First-principles data

According to DD-RSH-CAM, Al incorporated on the Mg sublattice in MgAg₂SiS₄ (I-4, no. 82) (remark: further charges may be stable) has a charge-state transition level (+/-) referenced to the VBM of 3.48 eV and a charge-state transition level (+/-) under the CBM of 0.15 eV.
At the r2SCAN with HSE06 band edges level, O vacancy in Ca3SiO (Imma) (remark: further charges may be stable) shows a charge-state transition level (+/0) referenced to the VBM of 0.12 eV and a charge-state transition level (+/0) under the CBM of 0.47 eV.
At the HSE level, the Al vacancy in Al₃ScN₄ (Cm, no. 8) (Wyck. 2a, frac. coords. 0.24 0 0.9) shows a charge-state transition level (2-/3-) referenced to the VBM of 2.66 eV and a charge-state transition level (2-/3-) under the CBM of 2.36 eV.
At the HSE level, a H interstitial in cubic Ti₃Zn₂O₈ (remark: further charges may be stable) shows a charge-state transition level (+/0) referenced to the VBM of 3.86 eV and a charge-state transition level (+/0) under the CBM of 0.56 eV.